Tc4Mo4Ba7O24 (space group No. 215); r²SCAN; maximum local moment m_max 1.30 Bohr magnetons; spontaneous magnetization 0.14 T; abs(P(E_F)) 100 %; ferromagnetic stabilization energy relative to the lowest competing magnetic order 41 meV per magnetic atom
IrSiO4 (space group No. 4); r²SCAN (remark: the magnetic order is undecided); maximum local moment m_max 0.27 Bohr magnetons; spontaneous magnetization 0.01 T; abs(P(E_F)) 4 %; ferromagnetic stabilization energy relative to the lowest competing magnetic order -3 meV per magnetic atom
VCuBiO6 (space group No. 1); r²SCAN+rVV10; maximum local moment m_max 0.58 Bohr magnetons; spontaneous magnetization 0.00 T; ferromagnetic stabilization energy relative to the lowest competing magnetic order -14 meV per magnetic atom
V5La2Sb3 (space group No. 38); r²SCAN+rVV10 (remark: the magnetic order is undecided); maximum local moment m_max 1.89 Bohr magnetons; spontaneous magnetization 0.01 T; abs(P(E_F)) 1 %
BiInHfSe (space group No. 8); r²SCAN+rVV10; maximum local moment m_max 0.12 Bohr magnetons; spontaneous magnetization 0.01 T; abs(P(E_F)) 1 %
Ti4Al2Fe2Sr7As2O17 (space group No. 139); r²SCAN; maximum local moment m_max 2.85 Bohr magnetons; spontaneous magnetization 0.00 T; abs(P(E_F)) 0.00 %; ferromagnetic stabilization energy relative to the lowest competing magnetic order -242 meV per magnetic atom
RhMnLaO4 (space group No. 143); r²SCAN+U (remark: the magnetic order is undecided); maximum local moment m_max 4.18 Bohr magnetons; spontaneous magnetization 0.08 T; ferromagnetic stabilization energy relative to the lowest competing magnetic order -81 meV per magnetic atom
V2Fe3CoO10 (space group No. 1); r²SCAN+U; maximum local moment m_max 3.93 Bohr magnetons; spontaneous magnetization 0.07 T; ferromagnetic stabilization energy relative to the lowest competing magnetic order -101 meV per magnetic atom
MnInAl2 (space group P42/mnm); r²SCAN; maximum local moment m_max 2.42 Bohr magnetons; spontaneous magnetization 0.00 T; abs(P(E_F)) 0.00 %; ferromagnetic stabilization energy relative to the lowest competing magnetic order -152 meV per magnetic atom
VScN2 (space group No. 227); r²SCAN; maximum local moment m_max 1.18 Bohr magnetons; spontaneous magnetization 0.00 T; abs(P(E_F)) 0.00 %; ferromagnetic stabilization energy relative to the lowest competing magnetic order -111 meV per magnetic atom
RuCaO5 (space group No. 9); r²SCAN (remark: the magnetic order is undecided); maximum local moment m_max 0.07 Bohr magnetons; spontaneous magnetization 0.00 T; ferromagnetic stabilization energy relative to the lowest competing magnetic order 0.0 meV per magnetic atom
CrSc2ZnO6 (space group No. 15); r²SCAN+U (remark: the magnetic order is undecided); maximum local moment m_max 1.72 Bohr magnetons; spontaneous magnetization 0.20 T; ferromagnetic stabilization energy relative to the lowest competing magnetic order 1 meV per magnetic atom